First-principles data

[r²SCAN+rVV10] BiSn2Ca [#123]: Fermi-level density of states g(EF) in the presence of SOC = 0.57 per eV per atom
[DFT (r2SCAN)] Cu2Pt2Zr [#12]: Fermi-level density of states g(EF) in the presence of SOC = 0.47 per eV per atom, spin-orbit-corrected cohesive energy E_coh = 5.33 eV/atom
[DFT (r2SCAN)] CsF3 [R-3m]: atomic volume = 19.3 A^3/atom
[r²SCAN+rVV10] Bi6LaCa [#123]: La 5d orbital occupancy per atom = 2.1, La 4f orbital occupancy per atom = 0.2, band center ε_4f − EF of occupied La states = -1.12 eV, Bi 6s orbital occupancy per atom = 1.9, band center ε_6s − EF of occupied Bi states = -10.92 eV, Bi 6p orbital occupancy per atom = 3.3
[DFT (r2SCAN)] SnGa8In3 [#160]: atomic volume = 21.2 A^3/atom
[DFT (r2SCAN)] Ga2RhCa3 [#62]: plasma frequency = 2.92 eV, root mean square (RMS) electron velocity on the Fermi surface = 3.72 ×10⁵ m/s, resistivity–mean free path product (ρλ) = 24.2 ×10⁻¹⁶ Ω m², minimum plasma energy ħω_p = 1.60 eV, largest principal plasma frequency = 4.50 eV, ρλ along the most favorable axis = 11.2 ×10⁻¹⁶ Ω m²
[DFT (r2SCAN)] SnHf2P [#160]: mean imaginary dielectric constant ε₂ due to interband transitions at wavelengths of 800 to 2500 nm = 27
[DFT (r2SCAN)] Pd2HfCa [#123] (remark: metallic, and in good metals electrons carry most of the heat): B/G ratio = 2.45, compressional wave velocity = 3.91 km/s, transverse acoustic velocity = 2.01 km/s, mean acoustic wave velocity = 2.25 km/s, ΘD = 246 K, theoretical minimum κL = 0.59 W/(m K)
[DFT (r2SCAN)] Sc2Fe3Pt [P63/mmc]: imaginary part of the interband dielectric function at 0.5 eV = 53, imaginary part of the interband dielectric function at 0.75 eV = 67, imaginary part of the interband dielectric function at 1 eV = 53, imaginary part of the interband dielectric function at 1.25 eV = 37, imaginary part of the interband dielectric function at 1.5 eV = 29, imaginary part of the interband dielectric function at 2 eV = 18
[r²SCAN+rVV10] CaBaTe4 [#125]: modulus of rigidity = 21.9 GPa, Young's modulus E = 54.9 GPa, transverse contraction ratio = 0.25, mass per unit volume = 5.50 g/cc, B = 36.8 GPa, universal anisotropy = 1.1
[r²SCAN+rVV10] Bi2MgSr [#139]: average atomic basin volume of strontium from Bader analysis = 21.5 Å3, average atomic basin volume of magnesium from Bader analysis = 7.9 Å3, average atomic basin volume of bismuth from Bader analysis = 48.4 Å3
[DFT (r2SCAN)] SnPt5Sc6 [#10]: Fermi-level density of states g(EF) in the presence of SOC = 0.52 per eV per atom
[r²SCAN+rVV10 shifted to the HSE06 gap] C16H14F3N5O [P21]: lowest photon energy with direct absorption coefficient α_dir ≥ 1 μm⁻¹ = 4.50 eV, calculated excess of the optical onset over the energy gap = 0.03 eV, lowest photon energy with direct absorption coefficient α_dir ≥ 10 μm⁻¹ = 4.52 eV, direct optical absorption coefficient α at λ = 589 nm = 0.00 per μm, maximum theoretical PV efficiency for a 0.5-micrometer-thick absorber (direct absorption only) = 0.0 %
[DFT (r2SCAN)] Ga2ZnCuSc4 [#166]: formation energy per atom = -0.53 eV/atom
[DFT (r2SCAN)] Os2CaP2 [#139]: plasma frequency = 4.07 eV, root mean square (RMS) electron velocity on the Fermi surface = 6.30 ×10⁵ m/s, resistivity–mean free path product (ρλ) = 19.0 ×10⁻¹⁶ Ω m², minimum plasma energy ħω_p = 3.77 eV, largest principal plasma frequency = 4.60 eV, ρλ along the most favorable axis = 14.5 ×10⁻¹⁶ Ω m²
[r²SCAN+U shifted to the HSE06 gap] MnGeTeO6 [#149]: refractive index in the long-wavelength limit = 1.91, high-frequency dielectric constant ε∞ = 3.64, n at 589 nm = 1.94, long-wavelength birefringence = 0.067, refractive-index anisotropy at 589 nm = 0.069, Abbe coefficient = 36
[r²SCAN+rVV10] C10H10Br4 [#14]: average Bader charge of C = -0.01 e, average Bader charge of H = 0.09 e, average Bader charge of Br = -0.18 e
[r²SCAN+rVV10] AgBa3N [#194]: Ba 5p orbital occupancy per atom = 6.0, band center ε_5p − EF of occupied Ba states = -14.13 eV, Ag 4d orbital occupancy per atom = 9.9, band center ε_4d − EF of occupied Ag states = -4.59 eV, N 2p orbital occupancy per atom = 4.7, band center ε_2p − EF of occupied N states = -2.28 eV
[DFT (r2SCAN)] Sn2In3RuSc3 [#189]: average Bader charge of Sc = 1.51 e, average Bader charge of Ru = -1.45 e, average Bader charge of In = -0.06 e, average Bader charge of Sn = -1.44 e
[DFT (r2SCAN)] Pd2Ni2Zr2HfAs4 [#6]: (ρλ)_max (worst transport axis) = 207 ×10⁻¹⁶ Ω m²
[DFT (r2SCAN)] Au2Co3La8 [#12]: La 5d orbital occupancy per atom = 2.2, band center ε_5d − EF of occupied La states = -1.58 eV, La 4f orbital occupancy per atom = 0.2, band center ε_4f − EF of occupied La states = -1.50 eV, Co 3d orbital occupancy per atom = 8.0, band center ε_3d − EF of occupied Co states = -1.69 eV
[DFT (r2SCAN)] NbFe4Au [F-43m]: dNN(Fe–Fe) = 2.41 Å, minimum Fe–Au interatomic distance = 2.85 Å, minimum Nb–Fe interatomic distance = 2.85 Å
[DFT (r2SCAN)] La2Cu3Zn6 [P-62m]: density of states at the Fermi level = 0.54 per eV per atom
[DFT (r2SCAN)] Mo2V5Nb [#139]: minimum Nb–V interatomic distance = 2.66 Å, minimum V–Mo interatomic distance = 2.66 Å, dNN(V–V) = 2.66 Å